According to mBEEF, a neutral Sn monovacancy (11-fold site) in rhombohedral Mg₂Pd₃Sn₂ (R3m, No. 160) (28-atom simulation cell, with respect to the elemental phases) (remark: doubtful: it includes the strain energy of another functional's geometry) has an energy of formation of 2.31 eV.
According to r2SCAN meta-GGA, a slab cut parallel to the (110) plane of GaAlGe (thickness: approx. 11 Å, indexing: ordered cell, substitution: Mg for outermost Al) has an average DOS within approximately ±0.2 eV of the Fermi level of 0.349 states/eV per atom.
At the optB88-vdW level, a 2D form of monoclinic WSTe (Pm, No. 6) (1-layer-thick film) shows an E_vac − E_CBM of 3.91 eV.
At the HSE06 hybrid DFT level, YbRh2Si2 (I4/mmm) shows an average DOS within approximately ±0.4 eV of the Fermi level of 0.299 states/eV per atom.
According to DFT (PBEsol), hexagonal CuIn (P6/mmm, No. 191) has a formation enthalpy of -0.02 eV per atom.
At the HSE06 hybrid DFT level, substitutional S on the N site (site 5 of 6) in trigonal Hf₃Zr₂TaN₆ (P3m1, No. 156) (1 of 24 replaced) (remark: doubtful: it includes the strain energy of another functional's geometry) shows an energy of substitution of 2.55 eV.
According to HSE06 hybrid DFT, orthorhombic Ti₆Co₅Ir (Immm, No. 71) has a calculated E_g of 0.00 eV.
According to CAM-B3LYP, substitutional Zn on the Cu site in tetragonal Rb₂Cu₂TiS₄ (P4₂/mcm, No. 132) (1 of 8 replaced) has a calculated HOMO-LUMO gap of 2.236 eV, a total spin moment per cell of 1 μ_B and a highest spin moment of any atom of 0.440 μ_B.
At the AM05 level, substitutional Ge on the Al site in tetragonal MoRu₃Al₂ (P4/mmm, No. 123) (1 of 8 replaced) shows an average DOS within approximately ±0.4 eV of the Fermi level of 0.594 states/eV per atom.
At the mBEEF level, orthorhombic La₅Sn₂Ge (Pbam, No. 55) shows an average DOS within approximately ±0.4 eV of the Fermi level of 0.927 states/eV per atom.
According to r²SCAN+rVV10, substitutional Hg on the Cu site in delafossite YCuO₂ (R3̄m, No. 166) (1 of 7 replaced) has a total spin moment per cell of 1 μ_B and a highest spin moment of any atom of 0.197 μ_B.
At the r²SCAN+D3(BJ)-ATM level, a 2D form of monoclinic Sn₄PtS₈Se₂ (Cm, No. 8) (1-layer-thick film) shows an E_vac − E_CBM of 4.88 eV.
At the r2SCAN meta-GGA level, a neutral Th self-interstitial in filled skutterudite ThPt₄Ge₁₂ (34-atom simulation cell) shows an average DOS within approximately ±0.4 eV of the Fermi level of 0.342 states/eV per atom.
At the HSE06 hybrid DFT level, tetragonal HfTi₂Si₂(101) surface (P4/mbm, No. 127) (10.5 Å thick) shows a workfunction of 3.68 eV.
At the DFT (PBEsol) level, substitutional Ni on the Cu site in hexagonal Hf₄CuGaC₂ (P6̄m2, No. 187) (1 of 4 replaced) shows an average DOS within approximately ±0.4 eV of the Fermi level of 0.469 states/eV per atom.
According to HSE06 hybrid DFT, a neutral Te monovacancy (site 6 of 8) in monoclinic Cd₃Hg₄ZnTe₈ (Pm, No. 6) (32-atom simulation cell, with respect to the elemental phases) (remark: doubtful: it includes the strain energy of another functional's geometry) has an energy of formation of 2.03 eV.